Calculated properties

Q: What does PET-OMat-S (machine-learned potential) give for Ta2VC2 [R-3m]?
A: The formation energy is -0.58 eV per atom.

Q: What does DFT (PBEsol) give for TiRuNiPt [P4mm]?
A: The formation energy is -0.30 eV per atom.

Task: estimate the r2SCAN meta-GGA result for LaZnSbSe [P4/nmm].
Answer: formation energy -1.11 eV per atom

Task: estimate the MACE-MPA-0 (machine-learned potential) result for Ti2Mo4Co7 [R3m].
Answer: formation energy -0.13 eV per atom

Task: estimate the DFT (PBE) result for HfZr₂TiO₈ [I-42m].
Answer: formation energy -3.32 eV per atom

Q: What does DFT (PBEsol) give for Ba₂TiPbO₆ [Amm2]?
A: The formation energy is -2.47 eV per atom.

Q: What does DFT (PBE) give for Ga4SbP3 [P-43m]?
A: The formation energy is -0.30 eV per atom.

Q: What does r2SCAN meta-GGA give for zinc telluride [P6₃/mmc] (remark: doubtful: it includes the strain energy of another functional's geometry)?
A: The formation energy is -0.21 eV per atom.
Measurements on ZnTe (zincblende (B3), F-43m) find a formation enthalpy of -120 kJ/mol, or -0.624 eV/atom (298 K).

Task: estimate the TPSS result for W2SSeTe2 [P3m1] (remark: doubtful: it includes the strain energy of another functional's geometry).
Answer: formation energy -0.31 eV per atom

Q: What does DFT (PBEsol) give for HfSn3O8 [Cm]?
A: The formation energy is -2.11 eV per atom.

Task: estimate the optB88-vdW result for In₂AlAsSb₂ [I-4m2].
Answer: formation energy -0.19 eV per atom

Q: What does DFT (PBEsol) give for Y₂InGaSe₆ [P-6m2]?
A: The formation energy is -1.05 eV per atom.

Q: What does DFT (PBE) give for Fe₃Al₇Ge₃ [P6₃/mmc]?
A: The formation energy is -0.18 eV per atom.

Q: What does LAK give for Co₃PtSi₄ [R3] (remark: doubtful: it includes the strain energy of another functional's geometry)?
A: The formation energy is -0.21 eV per atom.

Q: What does r2SCAN meta-GGA give for metaarsenic acid [R-3] (remark: doubtful: it includes the strain energy of another functional's geometry)?
A: The formation energy is -0.86 eV per atom.

Q: What does r2SCAN meta-GGA give for Ge₂SbGaTe₅ [P3m1] (remark: doubtful: it includes the strain energy of another functional's geometry)?
A: The formation energy is -0.07 eV per atom.

Q: What does SevenNet-0 (machine-learned potential) give for Rb₂Cu₃S₄ [Fmmm]?
A: The formation energy is -0.49 eV per atom.

Q: What does SevenNet-l3i5 (machine-learned potential) give for La2TiCoS6 [Fm-3m]?
A: The formation energy is -1.37 eV per atom.

Task: estimate the rSCAN result for Zr₄AlPb [P-6m2] (remark: doubtful: it includes the strain energy of another functional's geometry).
Answer: formation energy -0.35 eV per atom

Q: What does DFT-LDA give for CoNi₂B₃ [Amm2] (remark: doubtful: it includes the strain energy of another functional's geometry)?
A: The formation energy is -0.35 eV per atom.

Q: What does DFT (PBEsol) give for MnCdCu₄Si₂Se₈ [Pm]?
A: The formation energy is -0.33 eV per atom.

Q: What does PBE+U give for HgCo₃OF₆ [Cmc2₁]?
A: The formation energy is -1.88 eV per atom.

Task: estimate the DFT (PBEsol) result for Hg₅STe₄ [R3m].
Answer: formation energy -0.13 eV per atom

Q: What does MACE-MPA-0 (machine-learned potential) give for rubidium dihydrogen phosphate [P2₁/m]?
A: The formation energy is -2.00 eV per atom.
Measurements on RbH2PO4 (I-42d) find a formation enthalpy of -1562.9 kJ/mol (298 K).